Simulation summary

| compound | symmetry | case | theory | second-order elastic constant C33 [GPa] | second-order elastic constant C44 [GPa] | VRH Poisson's ratio | longitudinal sound velocity v_l (polycrystalline) [km s⁻¹] | transverse wave speed c_T in a polycrystalline solid [km s⁻¹] | Debye temperature from elastic constants [K] |
|---|---|---|---|---|---|---|---|---|---|
| PtPdTe3Se | P3m1, #156 | - | r²SCAN | 40.49 | 17.08 | 0.280 | 3.063 | 1.693 | 194.3 |
| Ti4AlGeC2 | P-6m2 | - | PBEsol | 295.8 | 125.7 | 0.194 | 8.014 | 4.939 | 684.5 |
| Sc3Pd2Cu | P-3m1, #164 | keeping the Sc3Au2Cu lattice | r²SCAN | 131.4 | 31.84 | 0.331 | 4.621 | 2.323 | 292.4 |
| Ru5Au | P4/mmm, #123 | keeping the Pt5Au lattice | PBEsol | 231.1 | 81.57 | 0.259 | 4.733 | 2.699 | 359.3 |